formula  symmetry  case  method  remark  result  measured
Au1 Cd1 Ge11 O42 Tb11  P-3m1  -  DFT-r2SCAN  -  volume 11.3 Å³/atom  -
GaGeTe3  R3m  -  r2SCAN+D4  -  calculated band gap 0.00 eV  -
Ag2 Ba1  P6/mmm  spin-orbit: if heavy  phonons alone in r2SCAN, at 300 K  -  phonon-limited resistivity at 300 K 14.17 μΩ cm; mean free path of electrons at 300 K in r2SCAN, with any correction for spin-orbit coupling 16.7 nm  -
Li3SnSb3Te6Se  R3  -  DFT-r2SCAN  -  volume 29.0 Å³/atom  -
Ba2LaPN4  P21/m  -  DFT-HSE06  -  calculated least direct gap 2.10 eV  -
Ir2 O12 Rh1 V3  Imm2  -  r2SCAN+U  -  volume 12.2 Å³/atom  -
Co1 Na2 Ni5 O12  P2/m  temperature: 300  Boltzmann equation in r2SCAN+U  without scattering by spins  mean lattice thermal conductivity at 300 K by the Boltzmann equation in r2SCAN+U 15.02 W/(m K); lattice thermal conductivity in r2SCAN+U at 300 K in the worst direction 1.58 W/(m K); ratio of the lattice thermal conductivity in r2SCAN+U at 300 K in the best direction to that in the worst 15.4  -
As1 Li5 O5  C2/m  -  DD-r2SCANH with spin-orbit coupling  -  calculated band gap 6.48 eV  -
W2Si3As3S4  P-6  -  r2SCAN+D4  -  energy of formation -0.50 eV/atom  -
BiScS3  Pnma  (100) surface  DFT-r2SCAN  -  surface energy 0.52 J/m2  -
C2 Hf3 Mg1 N2  R-3m  -  Meep, on r2SCAN  -  wire grid's extinction ratio at 193 nm 36.8 dB; wire grid's transmittance at 193 nm 24 %  -
Ni12Ga6Si  R-3  -  DFT-r2SCAN  -  net moment 0.00 μB/atom  -
Na3AlF6  R-3  -  DFT-r2SCAN  -  energy of formation -3.39 eV/atom  Na3AlF6 (cryolite, monoclinic, P21/c): formation enthalpy -3297 kJ/mol (298 K)
CuRuO2  P21/m  -  r2SCAN+U  -  energy above competing phases 112 meV/atom  -
Cu3 Sb4 Sc3  I-43d  temperature: 300, bands: hse06, carriers: holes, doping: 19  strained cells' stresses (r2SCAN)  -  longitudinal modulus, as AMSET was given it 150 GPa  -
HgNiO2  R-3m  -  r2SCAN+U  -  net moment 0.00 μB/atom  -